DFT results

| formula | system | theory | remark | result |
|---|---|---|---|---|
| clean Ru(0001) | reaction HfCp2Me2 → C12H15Hf* + H* (by C-H scission; HfCp2Me2 = bis(cyclopentadienyl)dimethylhafnium) at a full inhibitor layer of trimethoxy(propyl)silane (bound by Si(nPr)(OMe)3 → SiC6H15O3* + ½ H2; 1.9 per nm²), 1.57 nm² surface unit cell | r²SCAN+rVV10 | not checked against measurements; an unconfirmed saddle; the inhibitors move aside, over an unknown barrier | TS energy relative to separated reactants 0.44 eV; surface reaction barrier starting from the adsorbed state 1.13 eV; ΔETS, inhibited minus uninhibited surface, each at its best site 1.83 eV |
| a-SiO₂ with an OH site density of 4.1 sites/nm² | reaction [C6H5O]* + Ru(EtCp)2 → EtCp* + [C6H5O]Ru(EtCp) (Ru(EtCp)2 = bis(ethylcyclopentadienyl)ruthenium) at a full inhibitor layer of phenol (bound by phenol + OH* → C6H5O* + H2O; 4.1 per nm²), 1.45 nm² surface unit cell | optB88-vdW//r²SCAN+rVV10 | not checked against measurements; from a constrained structure, not a true saddle; one patch of a glass that a learned potential made; the slab has a lower form | TS energy relative to separated reactants 4.49 eV; surface reaction barrier starting from the adsorbed state 5.65 eV |
| bare W(110) | reaction Mo(cht)(CO)3 → Mo(cht)(CO)2* + CO* (Mo(cht)(CO)3 = tricarbonyl(cycloheptatriene)molybdenum) at a full inhibitor layer of ethanol (bound by EtOH → C2H5O* + ½ H2; 6.7 per nm²), less one molecule per cell,, 1.48 nm² cell | optB88-vdW//r²SCAN+rVV10 | not checked against measurements; a higher saddle may lie on the way; a spectator ligand has slipped on or left its metal; from a constrained structure, not a true saddle; the reference layer relaxed to a lower form | TS energy relative to separated reactants 1.96 eV; surface reaction barrier starting from the adsorbed state 2.48 eV; ΔETS, inhibited minus uninhibited surface, each at its best site 6.78 eV |
| amorphous HfO2 with 6.7 OH per nm², carrying the product of Ru(tmm)(CO)3 → Ru(tmm)(CO)2* + CO | reaction Ru(tmm)(CO)2* + H2 → Ru(tmm)(CO)2(H2) (which leaves the surface), 1.19 nm² cell | optB88-vdW//r²SCAN+rVV10 | not checked against measurements; one patch of a glass that a learned potential made; the reference surface relaxed to a lower form | TS energy relative to separated reactants 0.46 eV; adsorbed-product state energy with respect to the isolated reactants -0.08 eV; energy of the separated products relative to the separated reactants 0.68 eV; by-product desorption energy 0.76 eV |